Computed values

Task: estimate the revM06 result for Na2TiO3 (space group Imm2).
Answer: calculated band gap 7.4 eV

Task: estimate the GW (G0W0@HSE06) result for ordered Cs0.5K0.5HS (space group Pm) (biaxial ε∥ = +1%, (100) plane).
Answer: calculated band gap 5.7 eV

Task: estimate the DFT (LDA) result for RbTaF3 (space group Pm-3m).
Answer: calculated band gap 0.0 eV

Q: What does HISS give for BaTiAs2 (space group P63/mmc) (+3.6% biaxial strain in the (0001) plane, other dimensions held)?
A: The calculated band gap is 0.0 eV.